Q: What does r2SCAN give for the (311) surface of alpha-Sn [Fd-3m] (5.9 Å film, hydrogen-capped)?
A: The slab thickness between the outermost non-H nuclei is 5.487 Å and the shortest distance between non-H atoms is 2.806 Å.

Task: estimate the r2SCAN result for the (101) surface plane of Ge2Si [I4_1/amd] (11.6 Å film, hydrogen-capped).
Answer: slab thickness between the outermost non-H nuclei 10.49 Å and shortest distance between non-H atoms 2.388 Å